Within DFT (PBE), a (110)-oriented surface of manganosite (MnO) (4.7 Å thick) (remark: not the ground state) is found to have an electron work function of 3.37 eV.
A (100)-oriented surface of Y3Al2 in #136 (16.5 Å thick) was studied in r2SCAN meta-GGA, where its electron work function equals 3.27 eV.
Within DFT-LDA, the (100) surface of C54 TiGe2 in Fddd (3.7 Å film) is found to have an electron work function of 4.27 eV.
Within DFT (PBE), the (11-20) surface of CoPdNi in P3m1 (6.6 Å film) is found to have an electron work function of 4.52 eV.
The (10-10) surface of InSn in P63/mmc (8.0 Å film) was studied in DFT (PBE), where its electron work function equals 4.06 eV.
Within DFT (PBEsol), a (11-20)-oriented surface of Ge3C in #156 (9.0 Å thick) is found to have an electron work function of 4.44 eV.
Within DFT (PBEsol), a 2D form of GeBiSbSe4 (remark: doubtful) is found to have an electron work function of 5.61 eV.
Within DFT (PBE), a 2D form of Fe4Se3S (remark: doubtful) is found to have an electron work function of 4.29 eV.